Simulation summary

AgBi2F12 (P-1)
functional: hybrid DFT (HSE06)
calculated bandgap energy: 2.66 eV

SrNi4O8 (R-3m)
functional: r2SCAN+U
calculated bandgap energy: 0.52 eV

PdGa2 (Fm-3m)
functional: DFT (r2SCAN)
calculated density: 7.87 g/cm3
energy above the lowest-energy combination of other phases: 20 meV per atom
crystal binding energy relative to isolated atoms: 3.69 eV atom⁻¹
density of states at the Fermi energy: 0.35 per eV per atom

ZrNi2Al5 (I4/mmm)
functional: r2SCAN+DMFT at 600 K with a fixed double counting, paramagnetic
DMFT-calculated electronic gap of the paramagnet: 0.0 eV
DMFT mass enhancement: 1.10
Sommerfeld coefficient γ per formula unit from DMFT: 5.4 mJ/(mol K²)
largest equal-time local moment along one axis in DMFT: 0.89 Bohr magnetons
largest screened local moment along one axis from paramagnetic DMFT: 0.00 Bohr magnetons

LiAlSeS (Pmm2)
functional: r2SCAN+rVV10
net magnetization: 0.00 μ_B/atom

Li6RhIn (Amm2)
functional: the RPA on the volume (on r2SCAN's orbitals)
V_0 (RPA): 15.99 A^3/atom

Ta6AlSb (Pm-3)
functional: DFT-PBEsol
calculated density: 14.57 g/cm3
energy above the lowest-energy combination of other phases: 46 meV per atom
density of states at the Fermi energy: 1.42 per eV per atom

NaAg4F5 (I4/m)
functional: r2SCAN+rVV10
volume per atom: 13.4 A^3/atom

Ag6Al5 (Cm)
functional: DFT (r2SCAN)
volume per atom: 16.5 A^3/atom

Cu2MgGeTe4 (I-42m), (1 1 2) face
functional: DFT (r2SCAN)
remark: may be polar
γ_surf: 0.40 J/m²

MgZr4O9 (C2/m), (6 0 1) face
functional: DFT (r2SCAN)
remark: may be polar
γ_surf: 1.38 J/m²

K3HP2O6F2 (Cc)
functional: DFT (r2SCAN)
calculated bandgap energy: 5.90 eV

Sr4Sn3O10 (Cmce)
functional: r2SCANh
formation energy from the elements: -2.40 eV atom⁻¹

BaIrO3 (C2/c)
functional: DFT (r2SCAN)
calculated bandgap energy: 0.00 eV
lab value: BaIrO3 (9R, C2/m): optical gap 0.15 eV (single crystal, approximate, gap opening below the 180 K magnetic transition)

AuGa (Pnma)
functional: revTPSS
bulk modulus: 112 GPa

TaCo2B2 (I4/mmm)
functional: DFT (r2SCAN)
modulus of rigidity: 202 GPa
Young's modulus: 500 GPa

YAlO3 perovskite
functional: DFT (r2SCAN)
formation energy from the elements: -3.64 eV atom⁻¹
lab value: formation enthalpy -1813.4 kJ/mol (perovskite, 298 K)

Y6MoO12 (R-3)
functional: DFT (r2SCAN)
net magnetization: 0.00 μ_B/atom

Zr2IrAl3 (R-3m)
functional: DFT (r2SCAN)
calculated bandgap energy: 0.00 eV

Ba3Ta2O8 (R-3m)
functional: hybrid DFT (HSE06)
net magnetization: 0.00 μ_B/atom

Sb2(SeO3)2(SeO4) (C2/c)
functional: G0W0 from r2SCAN
minimum direct G0W0 band gap (r2SCAN starting point): 6.16 eV
offset of the smallest direct gap above the band gap in G0W0 starting from r2SCAN: 0.11 eV

BiGeTe3 (R-3)
functional: r2SCAN+rVV10
volume per atom: 33.9 A^3/atom

Ni6(P3O10)(P2O7)2 (P2_1/m)
functional: r2SCAN+U
remark: the magnetic order is undecided
maximum local magnetic moment: 1.76 Bohr magnetons
saturation magnetic polarisation J_s: 0.34 T
absolute spin polarisation at the Fermi level: 2 %
lowest energy among non-FM spin configurations, referenced to FM: -1 meV per magnetic atom

Bi2O2(SO3) (P1)
functional: DFT (r2SCAN)
calculated density: 7.58 g/cm3
energy above the lowest-energy combination of other phases: 102 meV per atom
crystal binding energy relative to isolated atoms: 4.02 eV atom⁻¹

BaYCuTe3 (Cmcm)
functional: r2SCAN+rVV10
net magnetization: 0.00 μ_B/atom

Mn7F16 (R-3)
functional: PBEsol+DMFT at 600 K, paramagnetic
remark: probably too wide
E_g (DMFT, paramagnetic): 4.28 eV

ordered ZnSnSb0.5P1.5 (C2), (0 0 1) face
functional: r2SCAN+rVV10
γ_surf: 0.79 J/m²

Sr3Y4O9 (R32)
functional: r2SCAN+rVV10
bulk modulus: 121 GPa

Al2Se3 (R-3c)
functional: DFT (r2SCAN)
calculated density: 4.70 g/cm3
energy above the lowest-energy combination of other phases: 87 meV per atom
crystal binding energy relative to isolated atoms: 3.87 eV atom⁻¹
lab value: Al2Se3 (defect wurtzite, P63mc): density 3.91 g/cm³; Al2Se3 (phase not stated): cohesive energy 3.93 eV per atom (heats of formation)

RbLiCd3S4 (Cm)
functional: r2SCANh
formation energy from the elements: -1.07 eV atom⁻¹

LiSn(PO4)(OH) (P-1)
functional: the RPA on the volume (on r2SCAN's orbitals)
V_0 (RPA): 11.87 A^3/atom

orthorhombic SiSe2
functional: AFQMC on cohesion (with the RPA's size correction)
atomisation energy per atom calculated with AFQMC: 3.84 eV atom⁻¹
relative correlation contribution to the cohesive energy: 45 %
lab value: SiSe2 (phase not stated): cohesive energy 3.61 eV per atom (heats of formation)